Simulation summary

With PBEsol ΔSCF on HSE06 geometries, we obtain for an O atom (bonded to 4 Hf at 2.11 to 2.36 Å; 2.3 Å from the defect's centre; 5.2 Å into the monoclinic HfO2 from the interface) at an O vacancy (charge +1; spin moment 1 μB; 5.9 Å into the monoclinic HfO2 from the interface) in a stack of monoclinic HfO2(001) film on an amorphous SiO2 substrate (remark: atoms' shifts narrowly missed their lab check; one small model of the interface; the mean of any spin-split line) a core-level O 1s binding-energy shift (relative to the mean line inside the monoclinic HfO2 without the defect) of 0.74 eV.

With r²SCAN ΔSCF, we obtain for an O atom (neighbours Zn at 2.01 Å (which has 4 O), In at 2.09 Å (4 O), In at 2.24 Å (5 O), In at 2.28 Å (6 O); 2.61 Å from the defect) at an O vacancy (charge 0; the missing O was bonded to 3 In and 1 Zn; nearest metals Zn at 1.6 Å, In at 2.1 Å, In at 2.3 Å, In at 2.8 Å and In at 2.9 Å) in amorphous 5:1:6 indium-gallium-zinc oxide (remark: not checked against measurements; a learned potential made the glass) a core-level O 1s binding-energy shift (relative to its element's mean in the defect-free film) of 0.43 eV.

With HSE06 ΔSCF on r²SCAN geometries, we obtain for an O atom (neighbours Zn at 1.95 Å (which has 4 O), Zn at 1.99 Å (4 O), In at 2.14 Å (5 O), In at 2.52 Å (6 O); 3.9 Å from the defect) at an O vacancy (charge +2; the missing O was bonded to 4 In; nearest metals In at 2.3 Å, In at 2.4 Å, In at 2.5 Å, In at 2.8 Å and Zn at 3.4 Å) in amorphous In-Zn oxide (In:Zn = 2:1) (remark: not checked against measurements; a learned potential made the glass; without the cell's charged background, about 0.2 eV higher per unit of positive charge) a core-level O 1s binding-energy shift (relative to its element's mean in the defect-free film) of 0.14 eV.

Calculations on an O atom (neighbours Ga at 1.86 Å (which has 4 O), Zn at 1.95 Å (4 O), Zn at 1.97 Å (4 O), Zn at 2.00 Å (4 O)) in amorphous 1:1:2 indium-gallium-zinc oxide (non-defective cell, melt-quench realization 7) with LAK ΔSCF on r²SCAN geometries (remark: not checked against measurements; a learned potential made the glass) yield a core-level O 1s binding-energy shift (relative to its element's mean in the defect-free film) of 0.34 eV.

With HSE06 ΔSCF on r²SCAN geometries, we obtain for an O atom (neighbours Ga at 1.87 Å (which has 4 O), Ga at 1.89 Å (4 O), Ga at 2.03 Å (5 O), Zn at 2.49 Å (5 O)) in amorphous ternary oxide containing gallium and zinc in a mole ratio of 5 to 1 (non-defective cell, melt-quench realization 8) (remark: not checked against measurements; a learned potential made the glass) a core-level O 1s binding-energy shift (relative to its element's mean in the defect-free film) of 0.04 eV.

Calculations on an O atom (bonded to 1 Al at 2.01 Å, 1 Ti at 2.03 Å and 2 Hf at 2.09 to 2.12 Å; 2.4 Å from the defect's centre; 1.5 Å into the monoclinic HfO2(001) from the electrode's outer plane) at interstitial H (1.8 Å into the monoclinic HfO2(001) from the electrode's outer plane) in a stack of monoclinic HfO2(001) between Ti3AlC(001) electrodes with PBEsol ΔSCF on r²SCAN geometries (remark: atoms' shifts narrowly missed their lab check; one small model of the interface; the stack's own moments are left out) yield a core-level O 1s binding-energy shift (relative to the same atom without the defect) of 0.32 eV, an initial-state part of the O 1s shift (relative to the same atom without the defect) of 0.27 eV and a final-state (screening) part of the O 1s shift (relative to the same atom without the defect) of 0.05 eV.

Calculations on an O atom (bonded to 1 Al at 1.74 Å and 1 Zr at 1.89 Å with an angle of 127°; bonded to the added Al; 0.5 Å into the orthorhombic Hf0.5Zr0.5O2 from the interface) at an O vacancy with 2 Al in place of Hf and Zr beside it (charge 0; 1.1 Å into the orthorhombic Hf0.5Zr0.5O2 from the interface) in a stack of orthorhombic-phase (100) Hf0.5Zr0.5O2 on top of a-SiO2 with r²SCAN ΔSCF on HSE06 geometries (remark: atoms' shifts narrowly missed their lab check; one small model of the interface; the alloy is an ordered stand-in) yield a core-level O 1s binding-energy shift (relative to the same atom without the defect) of -0.25 eV.

With LAK ΔSCF on r²SCAN geometries, we obtain for an O atom (of a hydroxyl; neighbours Zn at 1.93 Å (which has 6 O), Zn at 2.02 Å (5 O); H at 0.967 Å; 0.97 Å from the defect) at interstitial H (charge -1; as a hydroxyl; nearest metals Zn at 2.3 Å, Zn at 2.4 Å, Zn at 2.6 Å, Ga at 2.8 Å and Ga at 3.5 Å) in amorphous 1:2:1 indium-gallium-zinc oxide (remark: a learned potential made the glass; metals trap two of the electrons, and in HSE06 such forms are almost never as stable as charge +1; includes a lasting rearrangement of the glass; without the cell's charged background, about 0.2 eV higher per unit of positive charge) a core-level O 1s binding-energy shift (relative to its element's mean in the defect-free film) of 0.93 eV.

With PBEsol ΔSCF on HSE06 geometries, we obtain for an O atom (bonded to 1 Si at 1.62 Å and 1 Ga at 1.82 Å with an angle of 130°; 0.5 Å into the amorphous SiO2 from the interface) in a stack of amorphous SiO2 film on a β-Ga2O3(001) substrate (remark: atoms' shifts narrowly missed their lab check; one small model of the interface; includes this model's interface dipole) a core-level O 1s binding-energy shift (relative to the mean line inside the β-Ga2O3) of -0.36 eV, an initial-state part of the O 1s shift (relative to the mean line inside the β-Ga2O3) of -0.95 eV and a final-state (screening) part of the O 1s shift (relative to the mean line inside the β-Ga2O3) of 0.59 eV.

With r²SCAN ΔSCF, we obtain for an O atom (neighbours In at 2.03 Å (which has 5 O), In at 2.04 Å (5 O), In at 2.16 Å (6 O); 3.88 Å from the defect) at an O vacancy (charge 0; the missing O was bonded to 1 In and 2 Ga; nearest metals In at 1.4 Å, Ga at 1.8 Å, Ga at 2.3 Å, In at 3.5 Å and In at 3.5 Å) in amorphous 3:1:1 indium-gallium-zinc oxide (remark: not checked against measurements; a learned potential made the glass; it may ionize in a larger cell) a core-level O 1s binding-energy shift (relative to its element's mean in the defect-free film) of -0.62 eV.

Calculations on an O atom (bonded to 2 Si at 1.63 Å with an angle of 151°; 6.0 Å from the defect's centre; 5.0 Å into the amorphous SiO2 from the other interface) at interstitial H (charge +1; 4.7 Å into the amorphous SiO2 from the interface) in a stack of SiO2/Si(001) under 1.5% biaxial tension with r²SCAN ΔSCF on HSE06 geometries (remark: atoms' shifts narrowly missed their lab check; one small model of the interface) yield a core-level O 1s binding-energy shift (relative to the same atom without the defect) of 0.46 eV.

Calculations on an O atom (in HO4Ru; bonded to Ru, and to Si of the surface; O-Ru 1.99 Å, O-surface Si 1.63 Å) of reacted RuO4 (split into HO3Ru (with H from the slab, on Si) and O (on Si)) on hydrogen-passivated Si(110) surface with one H per outermost Si atom (θ = 0.80 nm⁻²) with HSE06 ΔSCF on r²SCAN+rVV10 geometries (remark: not checked against measurements; other products may be lower) yield a core-level O 1s binding-energy shift (relative to O bonded to Ru in gaseous RuO4) of -5.88 eV.

Calculations on the complex formed by a substitutional F impurity at the O site and a substitutional Ga impurity at the Mg site in MgO (charge 0, atom: O with 1 Ga at 2.10 Å and 5 Mg at 2.11 to 2.14 Å, 2.1 Å from the defect) with r²SCAN ΔSCF (remark: such values missed their lab check) yield a core-level O 1s binding-energy shift (relative to the perfect crystal) of -0.02 eV, an initial-state part of the O 1s shift (relative to the perfect crystal) of 0.43 eV and a final-state (screening) part of the O 1s shift (relative to the perfect crystal) of -0.45 eV.

With PBEsol ΔSCF on HSE06 geometries, we obtain for an O atom (bonded to 1 H at 0.97 Å, 1 Si at 1.69 Å and 1 Ga at 1.95 Å; bonded to the added H; 2.9 Å into the amorphous SiO2 from the interface at the N face (000-1) of GaN) at interstitial H (charge +1; 3.4 Å into the amorphous SiO2 from the interface at the N face (000-1) of GaN) in a stack of SiO2/GaN stack with interfaces on the polar GaN faces (remark: atoms' shifts narrowly missed their lab check; one small model of the interface) a core-level O 1s binding-energy shift (relative to the mean line inside the amorphous SiO2 without the defect) of 2.11 eV, an initial-state part of the O 1s shift (relative to the mean line inside the amorphous SiO2 without the defect) of 2.40 eV and a final-state (screening) part of the O 1s shift (relative to the mean line inside the amorphous SiO2 without the defect) of -0.29 eV.

With HSE06 ΔSCF on r²SCAN geometries, we obtain for an O atom (of a hydroxyl; neighbours Ga at 1.88 Å (which has 5 O), In at 2.59 Å (6 O); H at 0.968 Å; 0.97 Å from the defect) at interstitial H (charge +1; as a hydroxyl; nearest metals Ga at 2.4 Å, Zn at 2.6 Å, In at 3.0 Å, Ga at 3.1 Å and Zn at 3.3 Å) in amorphous 1:3:2 indium-gallium-zinc oxide (remark: a learned potential made the glass; without the cell's charged background, about 0.2 eV higher per unit of positive charge) a core-level O 1s binding-energy shift (relative to its element's mean in the defect-free film) of 1.11 eV.

With LAK ΔSCF on r²SCAN geometries, we obtain for an added O atom (bonded to 6 Ti at 2.21 to 2.24 Å; 3.5 Å into the electrode from the electrode's outer plane that the polarization points towards) at O on N's site (3.5 Å into the electrode from the electrode's outer plane that the polarization points towards) in a stack of orthorhombic-phase Hf0.5Zr0.5O2 with TiN(111) top and bottom electrodes (remark: atoms' shifts narrowly missed their lab check; one small model of the interface; the stack's own moments are left out; the shift's zero is unsure by a few tenths of an eV; includes this model's interface dipole) a core-level O 1s binding-energy shift (relative to the mean line 3 to 5.5 Å from the metal in the orthorhombic Hf0.5Zr0.5O2 without the defect) of -0.21 eV.

Calculations on the complex formed by a substitutional C impurity at the Al site and a substitutional Ca impurity at the Al site in alpha-Al2O3 (charge -2, atom: O with 1 C at 1.32 Å, 2 Al at 1.94 to 2.11 Å and 1 Ca at 2.14 Å, 1.3 Å from the defect) with PBEsol ΔSCF on r²SCAN geometries (remark: such values missed their lab check) yield a core-level O 1s binding-energy shift (relative to the perfect crystal) of 0.68 eV.

Calculations on an O atom (neighbours Ga at 1.80 Å (which has 4 O), Zn at 1.92 Å (4 O), Zn at 1.94 Å (2 O); 3.05 Å from the defect) at an O vacancy holding one H (charge -1; as H on metal; the missing O was bonded to 1 Ga and 3 Zn; nearest metals Zn at 1.5 Å, Ga at 1.7 Å, Zn at 2.0 Å, Zn at 2.3 Å and Ga at 3.5 Å) in amorphous 1:3:6 indium-gallium-zinc oxide with LAK ΔSCF on r²SCAN geometries (remark: not checked against measurements; a learned potential made the glass; metals trap two of the electrons, and in HSE06 such forms are almost never as stable as charge +1; without the cell's charged background, about 0.2 eV higher per unit of positive charge) yield a core-level O 1s binding-energy shift (relative to its element's mean in the defect-free film) of -0.49 eV.

With r²SCAN ΔSCF on r²SCAN+rVV10 geometries, we obtain for an O atom (in C2H7GaNO; bonded to H and Ga) of the adsorbed product of the step O-Ga(NMe2)2* + H2O → O-Ga(NMe2)(OH)* + HNMe2 (earlier: Ga(NMe2)3 monomer binds at O-H and loses NMe2 as HNMe2) on hydroxylated (0001) slab of wurtzite ZnO (bridging OH: 5.6 nm⁻²) (θ = 0.92 nm⁻²) (remark: not checked against measurements; the slab has an unscreened polarization field; the product may have lower forms) a core-level O 1s binding-energy shift (relative to O bonded to 2 H in gaseous H2O) of -5.53 eV, an initial-state part of the O 1s shift (relative to O bonded to 2 H in gaseous H2O) of -2.74 eV and a final-state (screening) part of the O 1s shift (relative to O bonded to 2 H in gaseous H2O) of -2.79 eV.

With LAK ΔSCF on r²SCAN geometries, we obtain for an O atom (neighbours Ga at 1.91 Å (which has 5 O), Zn at 1.97 Å (4 O), Ga at 1.98 Å (4 O), In at 2.23 Å (6 O); 2.34 Å from the defect) at an O vacancy (charge 0; the missing O was bonded to 1 In, 2 Ga and 1 Zn; nearest metals In at 1.6 Å, Ga at 1.6 Å, Ga at 2.7 Å, Zn at 3.1 Å and Ga at 3.2 Å) in amorphous In-Ga-Zn oxide (In:Ga:Zn = 3:2:1) (remark: not checked against measurements; a learned potential made the glass; the structure isn't a minimum in HSE06) a core-level O 1s binding-energy shift (relative to its element's mean in the defect-free film) of 0.27 eV.

Calculations on an O atom (bonded to 1 H at 0.97 Å, 1 Zn at 2.04 Å and 2 In at 2.27 to 2.36 Å; bonded to the added H; 7.0 Å into the amorphous InGaZnO4 from the interface) at an O vacancy with added 2 H (charge +4; 6.3 Å into the amorphous InGaZnO4 from the interface) in a stack of a-Al2O3 on a-InGaZnO4 with r²SCAN ΔSCF on HSE06 geometries (remark: atoms' shifts narrowly missed their lab check; one small model of the interface; includes a wider rearrangement of the stack; an unsure alignment; the passivant doesn't stay bonded at the defect) yield a core-level O 1s binding-energy shift (relative to the mean line inside the amorphous InGaZnO4 without the defect) of 2.09 eV.

Calculations on an O atom (in C4H10AlO; bonded to C and Al, and to Si of the surface) of reacted AlMe2(OiPr) (split into C4H10AlO (on Ge and Si) and CH3 (on Si)) on pristine Si0.5Ge0.5(100) with buckled dimers in a p(2×2) arrangement (θ = 0.82 nm⁻²) with HSE06 ΔSCF on r²SCAN+rVV10 geometries (remark: not checked against measurements; one random arrangement of the alloy; other products may be lower) yield a core-level O 1s binding-energy shift (relative to O bonded to C and Al in gaseous AlMe2(OiPr)) of 1.25 eV.

Calculations on an O atom (of a hydroxyl; neighbours In at 2.18 Å (which has 6 O), Ga at 2.24 Å (6 O), In at 2.25 Å (6 O); H at 0.979 Å; 0.98 Å from the defect) at interstitial H (charge +1; as a hydroxyl; nearest metals Ga at 2.6 Å, In at 2.7 Å, In at 2.8 Å, In at 2.8 Å and Ga at 3.1 Å) in amorphous In-Ga oxide (In:Ga = 2:1) with HSE06 ΔSCF on r²SCAN geometries (remark: a learned potential made the glass; without the cell's charged background, about 0.2 eV higher per unit of positive charge) yield a core-level O 1s binding-energy shift (relative to its element's mean in the defect-free film) of 1.84 eV.

With PBEsol ΔSCF on r²SCAN+rVV10 geometries, we obtain for a surface O atom (bonded to 3 La, and to Si of the adsorbate; 0.2 Å below the adsorbate-free surface's top heavy atom) beside the adsorbed product of the step O-H* + Si2Cl6 → O-Si(SiCl3)Cl2* + HCl (SiCl3 = trichlorosilyl) on hydroxylated hexagonal La2O3(0001) (10.0 OH/nm²) (θ = 0.83 nm⁻²) (remark: its lab check passed, but had no case like this; one of several forms of this termination; the surface is metastable, as it has a lower form; the substrate's O line converged slowly; the product may have lower forms; a little less sure, as it converged slowly) a core-level O 1s binding-energy shift (relative to the substrate's own line) of 1.72 eV.

With HSE06 ΔSCF, we obtain for an O atom (bonded to 1 N at 1.54 Å and 2 Al at 1.79 to 1.80 Å; bonded to the added N; 4.3 Å into the amorphous Al2O3 from the interface) at an O vacancy with added N (charge +1; 5.2 Å into the amorphous Al2O3 from the interface) in a stack of amorphous Al2O3 on amorphous In3GaZn2O8 (remark: atoms' shifts narrowly missed their lab check; one small model of the interface; includes a wider rearrangement of the stack) a core-level O 1s binding-energy shift (relative to the mean line inside the amorphous Al2O3 without the defect) of 1.35 eV.

With LAK ΔSCF on r²SCAN geometries, we obtain for an O atom (of a hydroxyl; neighbours In at 2.30 Å (which has 6 O), In at 2.31 Å (6 O); H at 0.975 Å; 0.98 Å from the defect) at interstitial H (charge -1; as a hydroxyl; nearest metals In at 2.7 Å, In at 2.8 Å, Zn at 2.9 Å, In at 3.2 Å and In at 3.3 Å) in amorphous In-Ga-Zn oxide (In:Ga:Zn = 10:1:1) (remark: a learned potential made the glass; it may ionize in a larger cell; metals trap two of the electrons, and in HSE06 such forms are almost never as stable as charge +1; without the cell's charged background, about 0.2 eV higher per unit of positive charge) a core-level O 1s binding-energy shift (relative to its element's mean in the defect-free film) of 1.01 eV.

Calculations on an O atom (of a hydroxyl; neighbours Ga at 1.86 Å (which has 4 O), Ga at 1.97 Å (5 O); H at 0.968 Å; 0.97 Å from the defect) at interstitial H (charge -1; as a hydroxyl; nearest metals Ga at 2.4 Å, Ga at 2.4 Å, Ga at 2.9 Å, Ga at 3.3 Å and Ga at 3.4 Å) in amorphous Ga2O3 with r²SCAN ΔSCF (remark: a learned potential made the glass; metals trap two of the electrons; includes a lasting rearrangement of the glass; without the cell's charged background, about 0.2 eV higher per unit of positive charge) yield a core-level O 1s binding-energy shift (relative to its element's mean in the defect-free film) of 1.79 eV.

With PBEsol ΔSCF on r²SCAN+rVV10 geometries, we obtain for an O atom (in C4H10InO3; bonded to O and C) of the adsorbed product of the step O-InEt2* + O3 → O-InEt(OOOEt)* (earlier: InEt3 binds at O-H and loses Et as C2H6) on α-cristobalite SiO2 (101) with silanol number αOH = 4.9 nm⁻² (single silanols) (θ = 0.61 nm⁻²) (remark: not checked against measurements; the product may have lower forms) a core-level O 1s binding-energy shift (relative to O bonded to O in gaseous O3) of -2.39 eV.

Calculations on an O atom (neighbours Zn at 1.96 Å (which has 4 O), Zn at 1.97 Å (4 O), Zn at 2.02 Å (4 O), In at 2.15 Å (3 O); 3.09 Å from the defect) at an O vacancy holding one H (charge -1; as H on metal; the missing O was bonded to 2 In and 2 Zn; nearest metals Zn at 1.8 Å, Zn at 2.0 Å, In at 2.3 Å, In at 2.7 Å and Zn at 3.4 Å) in amorphous In-Zn oxide (In:Zn = 1:5) with r²SCAN ΔSCF (remark: not checked against measurements; a learned potential made the glass; it may ionize in a larger cell; metals trap two of the electrons, and in HSE06 such forms are almost never as stable as charge +1; without the cell's charged background, about 0.2 eV higher per unit of positive charge) yield a core-level O 1s binding-energy shift (relative to its element's mean in the defect-free film) of -0.31 eV.

With LAK ΔSCF on r²SCAN geometries, we obtain for an O atom (of a hydroxyl; neighbours Zn at 1.93 Å (which has 4 O), Zn at 2.08 Å (5 O), Zn at 2.14 Å (5 O); H at 0.976 Å; 0.98 Å from the defect) at interstitial H (charge -1; as a hydroxyl; nearest metals Zn at 2.3 Å, Zn at 2.4 Å, Zn at 2.5 Å, Zn at 2.6 Å and In at 2.8 Å) in amorphous 2:1:3 indium-gallium-zinc oxide (remark: a learned potential made the glass; metals trap two of the electrons, and in HSE06 such forms are almost never as stable as charge +1; includes a lasting rearrangement of the glass; without the cell's charged background, about 0.2 eV higher per unit of positive charge) a core-level O 1s binding-energy shift (relative to its element's mean in the defect-free film) of 1.27 eV.

Calculations on an O atom (bonded to 3 Zn at 1.91 to 2.21 Å and 1 In at 2.17 Å; 3.7 Å from the defect's centre; 2.8 Å into the amorphous InGaZn4O7 from the interface) at an O vacancy with added 2 H (charge +2; 1.4 Å into the amorphous InGaZn4O7 from the interface) in a stack of a-HfO2 on a-InGaZn4O7 with r²SCAN ΔSCF on HSE06 geometries (remark: atoms' shifts narrowly missed their lab check; one small model of the interface; includes a wider rearrangement of the stack; atoms move off their sites) yield a core-level O 1s binding-energy shift (relative to the mean line inside the amorphous InGaZn4O7 without the defect) of -0.36 eV.

Calculations on an O atom (neighbours Ga at 1.90 Å (which has 4 O), Ga at 1.96 Å (4 O), In at 2.13 Å (5 O)) in amorphous ternary oxide containing indium and gallium in a mole ratio of 1 to 1 (non-defective cell, melt-quench realization 8) with HSE06 ΔSCF on r²SCAN geometries (remark: not checked against measurements; a learned potential made the glass) yield a core-level O 1s binding-energy shift (relative to its element's mean in the defect-free film) of 0.22 eV.